DFT results

a-InZnO (In:Zn = 1:3), O atom (of those within 4 Å) whose 1s level changes most at an O vacancy (charge 0) / DFT (r2SCAN) (remark: such values missed their lab check; a learned potential made the glass; most sites may ionize in a larger cell; some sites aren't minima in HSE06; some sites include a lasting rearrangement of the glass) / mean magnitude of the ¹⁷O quadrupolar coupling constant C_Q over the 11 sites coordinated by 1 In and 3 Zn 2.34 MHz / mean magnitude of the nuclear quadrupole coupling constant C_Q of ¹⁷O over the 7 sites bonded to 4 Zn 2.32 MHz
a-GaZnO (Ga:Zn = 1:5), hydroxyl's O at an O vacancy holding two H (charge +2) / DFT (r2SCAN) (remark: such values missed their lab check; a learned potential made the glass; some sites include a lasting rearrangement of the glass) / mean magnitude of the ¹⁷O quadrupolar coupling constant C_Q over 7 sites 6.11 MHz / minimum absolute nuclear quadrupole coupling constant C_Q of oxygen-17 among 7 sites 5.01 MHz / unsigned ¹⁷O QCC (C_Q), max. over 7 sites 6.92 MHz / 1σ dispersion in the magnitude of C_Q (e²qQ/h) for ¹⁷O over 7 sites 0.67 MHz
amorphous InGaZnO4 with a low mass density of 4.75 g cm⁻³, O atom (of those within 4 Å) whose 1s level changes most at an O vacancy (charge 0) / HSE06 on r²SCAN geometries (remark: such values missed their lab check; a learned potential made the glass; some sites aren't minima in HSE06; some sites include a lasting rearrangement of the glass) / mean magnitude of the ¹⁷O quadrupolar coupling constant C_Q over 32 sites 4.79 MHz / minimum absolute nuclear quadrupole coupling constant C_Q of oxygen-17 among 32 sites 2.76 MHz / unsigned ¹⁷O QCC (C_Q), max. over 32 sites 6.43 MHz / 1σ dispersion in the magnitude of C_Q (e²qQ/h) for ¹⁷O over 32 sites 1.00 MHz
a-In–Ga–Zn–O with cation ratio In:Ga:Zn = 2:1:1, hydroxyl's O at interstitial H (charge +1) / HSE06 on r²SCAN geometries (remark: such values missed their lab check; a learned potential made the glass; some sites aren't minima in HSE06; some sites include a lasting rearrangement of the glass) / mean magnitude of the ¹⁷O quadrupolar coupling constant C_Q over the 3 sites coordinated by 1 In and 2 Zn 4.49 MHz